First-principles data

AgCuCoSn [Pmmm], +4.5% shear strain between [010] and [100] by r2SCAN => mean distance to the nearest neighbour 2.585 Å, shortest distance from Cu to its first shell of neighbours 2.585 Å, longest distance from Cu to its first shell of neighbours 2.906 Å
Ta2Mn3Al [Cmmm] by PBEsol => formation energy -0.27 eV per atom
ScTaN2O [P4mm], at 10 GPa by HSE06 => calculated band gap 2.11 eV
Cu4Zn2SiGeSe4Te4 [Amm2], on the lattice of Cu4Zn2SiGeS4Te4 by HSE06 => calculated band gap 0.56 eV
rock-salt SrS [Fm-3m] by AM05 => hole mass (harmonic mean over directions) 0.510 m_e
TaRhNi4 [F-43m], +2% biaxial strain in the (111) plane, other dimensions held by r2SCAN => density of states within about 0.2 eV of the Fermi level 1.081 states/eV per atom, energy relative to the unstrained cell 16.89 meV/atom, mean in-plane stress, positive in tension 10.67 GPa
Hf2Se3 [C2/m] by PBEsol => lowest optical phonon at the zone centre (negative if imaginary) 49.72 cm⁻¹
Ga2Al3AsSb4 [Cm] by PET-OMat-S (machine-learned potential) (remark: without LO-TO splitting) => highest zone-center phonon frequency 329 cm⁻¹
Ag3Zn2F7 [I4/mmm], at 8 GPa by HSE06 => calculated band gap 3.18 eV
C26H26F2N2S3 [P-1] by rVV10 => density 1.350 g/cm³, mean distance to the nearest neighbour 1.192 Å, lattice constant a 8.534 Å, lattice constant b 12.63 Å, lattice constant c 12.84 Å, mean distance from the F site to its first shell of neighbours 1.355 Å
LuCuO2 [R-3m] by r2SCAN => density 7.762 g/cm³, mean distance to the nearest neighbour 1.919 Å, lattice constant a 3.427 Å, lattice constant c 17.07 Å, mean distance from the Lu site to its 6 nearest neighbours 2.231 Å
Hf3TaBi2As2 [P3m1], on the lattice of Hf3ZrBi2As2 by PBEsol => density of states within about 0.2 eV of the Fermi level 0.381 states/eV per atom, shear modulus (Hill average) 51.80 GPa, Young's modulus (Hill average) 133.6 GPa, elastic constant C11 147.4 GPa, elastic constant C12 78.47 GPa, elastic constant C13 85.13 GPa
Mg3Hg2STe4 [R3m], +1% uniaxial strain along [1-100] by HSE06 => mean transverse strain -0.324 %
SrTiNiAs2 [I-4m2], on the lattice of SrVNiAs2 by HSE06 (remark: doubtful) => calculated smallest direct gap 0.590 eV
TiTaNiGa5 [P4/mmm], on the lattice of TiTaNiAl5 by PBEsol => elastic constant C13 81.00 GPa, elastic constant C33 213.9 GPa, elastic constant C44 59.14 GPa, largest spin moment on one atom 0.355 μB, Poisson's ratio (Hill average) 0.286, longitudinal speed of sound in a polycrystal 4.918 km/s
FeAu [P4/mmm] by PBEsol+DMFT => largest lasting moment of a d shell in the paramagnet 2.710 μB, largest instantaneous moment of a d shell 2.835 μB
ordered Si0.5Ge0.5 [P-4m2], +1% biaxial strain in the (100) plane by HSE06 => volume 21.7 Å³ per atom
RePd7Pt [Imm2] by MGGAC => density of states within about 0.2 eV of the Fermi level 0.998 states/eV per atom
Mg4La2NdCu4 [Immm] by PBEsol => calculated band gap 0.00 eV
HfTaSnSe6 [P3m1] by rev-vdW-DF2 => formation energy -0.79 eV per atom
monoclinic AlNbO4 [C2/m], -1.6% uniaxial strain along [010] by PBEsol (remark: doubtful) => mean electron effective mass 1.32 electron masses
CrMoPAs3 [Cm], on the lattice of WMoPAs3 by HSE06 => density of states within about 0.2 eV of the Fermi level 0.126 states/eV per atom
Au [Cmcm] by SCAN => density of states within about 0.2 eV of the Fermi level 0.283 states/eV per atom, mean Fermi velocity 13.26 10⁵ m/s
Au5Ag [P-62m] by HSE06 => calculated band gap 0.00 eV